Calculated properties

Sr2NpPuO6 (P21/c) by r²SCAN -> modulus of the Np atomic spin moment with SO coupling 2.43 Bohr magnetons, modulus of the Pu atomic spin moment with SO coupling 3.45 Bohr magnetons, total spin magnetic moment with spin-orbit coupling 6.71 μB per formula unit
TaRb3F7 (#8) by r²SCAN -> modulus of the Ta atomic spin moment with SO coupling 0.40 Bohr magnetons, total spin magnetic moment with spin-orbit coupling 0.98 μB per formula unit
FeNiIr2 (I-4m2) by r²SCAN -> modulus of the Fe atomic spin moment with SO coupling 3.14 Bohr magnetons, modulus of the Ni atomic spin moment with SO coupling 0.59 Bohr magnetons, modulus of the Ir atomic spin moment with SO coupling 0.20 Bohr magnetons, total spin magnetic moment with spin-orbit coupling 3.96 μB per formula unit
KNa2PtO2 (Pnnm) by r²SCAN -> modulus of the Pt atomic spin moment with SO coupling 0.33 Bohr magnetons, modulus of the O atomic spin moment with SO coupling 0.17 Bohr magnetons
Sr8SnBi5 (I-4) by r2SCAN+rVV10 -> modulus of the Sn atomic spin moment with SO coupling 0.49 Bohr magnetons
Tl2Co(SeO4)2·6H2O (P21/c) by r2SCAN+U -> modulus of the Co atomic spin moment with SO coupling 2.64 Bohr magnetons, total spin magnetic moment with spin-orbit coupling 3.00 μB per formula unit
Cs2AgPuBr6 (C2/m) by r2SCAN+U -> modulus of the Pu atomic spin moment with SO coupling 4.63 Bohr magnetons, total spin magnetic moment with spin-orbit coupling 4.86 μB per formula unit
AuFeLa2N (#123) by r²SCAN -> modulus of the Fe atomic spin moment with SO coupling 2.24 Bohr magnetons
V2Tl3Cl7 (#65) by r2SCAN+U+rVV10 -> modulus of the V atomic spin moment with SO coupling 2.45 Bohr magnetons
manganese hexacyanoosmate(II) (Mn2Os(CN)6) (#162) by r²SCAN -> modulus of the Mn atomic spin moment with SO coupling 4.23 Bohr magnetons
RuCdAc2O6 (#14) by r²SCAN -> modulus of the Ru atomic spin moment with SO coupling 1.15 Bohr magnetons, total spin magnetic moment with spin-orbit coupling 1.99 μB per formula unit
NiIr4 (R-3m) by r²SCAN -> modulus of the Ni atomic spin moment with SO coupling 0.63 Bohr magnetons, total spin magnetic moment with spin-orbit coupling 0.67 μB per formula unit
OsCd2MgO6 (#14) by r²SCAN -> modulus of the Os atomic spin moment with SO coupling 0.78 Bohr magnetons
SnHf2F11 (#72) by r²SCAN -> modulus of the Sn atomic spin moment with SO coupling 0.27 Bohr magnetons
UMnSr2S5 (#36) by r²SCAN -> modulus of the Mn atomic spin moment with SO coupling 4.04 Bohr magnetons, modulus of the U atomic spin moment with SO coupling 1.73 Bohr magnetons
Sn5Co2Sc4 (#10) by r²SCAN -> modulus of the Co atomic spin moment with SO coupling 1.05 Bohr magnetons
VBiCsI6 (#149) by r2SCAN+U+rVV10 -> modulus of the V atomic spin moment with SO coupling 2.69 Bohr magnetons, total spin magnetic moment with spin-orbit coupling 3.00 μB per formula unit
Ga2Ir3Fe (#123) by r²SCAN -> modulus of the Fe atomic spin moment with SO coupling 3.38 Bohr magnetons, total spin magnetic moment with spin-orbit coupling 4.36 μB per formula unit
CoSrI4 (#141) by r2SCAN+U+rVV10 -> modulus of the Co atomic spin moment with SO coupling 2.57 Bohr magnetons
InAu3Mn (#11) by r²SCAN -> modulus of the Mn atomic spin moment with SO coupling 4.16 Bohr magnetons
Tl3MnSb2S6 (P-1) by r²SCAN -> modulus of the Mn atomic spin moment with SO coupling 3.68 Bohr magnetons
AuNiSe2 (#11) by r²SCAN -> modulus of the Ni atomic spin moment with SO coupling 0.81 Bohr magnetons
NpLi2K2O4 (#12) by r2SCAN+U -> modulus of the Np atomic spin moment with SO coupling 2.47 Bohr magnetons, total spin magnetic moment with spin-orbit coupling 2.86 μB per formula unit
LaBi3Mn4O12 (Pm) by r2SCAN+U -> modulus of the Mn atomic spin moment with SO coupling 3.38 Bohr magnetons, total spin magnetic moment with spin-orbit coupling 15.98 μB per formula unit
Tl4Y3PuTe8 (R-3m) by r2SCAN+rVV10 -> modulus of the Pu atomic spin moment with SO coupling 4.80 Bohr magnetons
CrTaTi (#74) by r²SCAN -> modulus of the Cr atomic spin moment with SO coupling 1.55 Bohr magnetons
AmH6S4O16 (#2) by r2SCAN+rVV10 -> modulus of the Am atomic spin moment with SO coupling 6.16 Bohr magnetons, total spin magnetic moment with spin-orbit coupling 6.87 μB per formula unit
Fe8VHf3 (#160) by r²SCAN -> modulus of the Hf atomic spin moment with SO coupling 0.49 Bohr magnetons, modulus of the V atomic spin moment with SO coupling 2.28 Bohr magnetons, modulus of the Fe atomic spin moment with SO coupling 2.46 Bohr magnetons, total spin magnetic moment with spin-orbit coupling 13.60 μB per formula unit
Au3PtPd6 (#55) by r²SCAN -> modulus of the Pt atomic spin moment with SO coupling 0.20 Bohr magnetons, total spin magnetic moment with spin-orbit coupling 1.18 μB per formula unit
UPO4F (#62) by r2SCAN+U -> modulus of the U atomic spin moment with SO coupling 1.59 Bohr magnetons
Ir6MnRe (#123) by r²SCAN -> modulus of the Mn atomic spin moment with SO coupling 3.67 Bohr magnetons
SnULi2Te4 (#10) by r2SCAN+rVV10 -> modulus of the U atomic spin moment with SO coupling 2.05 Bohr magnetons